Simulation summary

* 4H-SiC, H–O defect pair (H$_\text{i}$–O$_\text{i}$), 4H polytype, charge 0, spin 1/2, about C1 symmetry, nucleus: H with 1 C at 1.09 Å, part of the defect, 2.24 Å from the atom with the most spin: DD-PBE0 on HSE06 geometries (remark: this charge is never the stable one) ¹H isotropic hyperfine coupling constant -1.03 MHz, axial component b of the ¹H hyperfine tensor (with A∥ = a + 2b) 1.50 MHz, spin density integrated over the atom's Voronoi cell 0.011 electrons
* α-quartz SiO$_2$, Mg–H defect pair (Mg$_\text{Si}$–H$_\text{i}$), charge 0, spin 1/2, about C1 symmetry, nucleus: H with 1 O at 0.97 Å, part of the defect, 2.61 Å from the atom with the most spin: r²SCAN on HSE06 geometries ¹H isotropic hyperfine coupling constant 0.07 MHz, axial component b of the ¹H hyperfine tensor (with A∥ = a + 2b) 2.07 MHz, spin density integrated over the atom's Voronoi cell -0.001 electrons
* ferroelectric orthorhombic HfO$_2$, H–H defect pair (H$_\text{i}$–H$_\text{i}$), charge +1, spin 1/2, about C1 symmetry, nucleus: H with 1 O at 1.04 Å and 2 Hf at 2.30 to 2.50 Å, part of the defect and with the most spin: PBEsol on HSE06 geometries (remark: this charge is never the stable one; the electron may be partly the host's own) ¹H isotropic hyperfine coupling constant 57.5 MHz, axial component b of the ¹H hyperfine tensor (with A∥ = a + 2b) 18.0 MHz, spin density integrated over the atom's Voronoi cell 0.247 electrons